DFT results

Al3BiIn3P5 (space group Cm) / DFT (PBEsol) / bulk modulus K: 67 GPa
hafnium monoboride (space group Cmcm) / PET-OMAD-S (machine-learned potential) / bulk modulus K: 175 GPa
ordered HgS0.125Se0.875 (space group P3m1) / PET-OMAD-S (machine-learned potential) / bulk modulus K: 50 GPa
As4BeGeMgSi (space group I-4) / HSE06 hybrid DFT / bulk modulus K: 71 GPa
Pb5SnS5Se (space group P3m1) / DFT (PBEsol) / bulk modulus K: 58 GPa
TiNi2Cu (space group I-4m2) / SevenNet-l3i5 (machine-learned potential) / bulk modulus K: 173 GPa
LiZrRhSn (space group F-43m) / DFT (PBEsol) / bulk modulus K: 138 GPa
MgIn2Se4 (space group P-42m) / DFT (PBEsol) / bulk modulus K: 33 GPa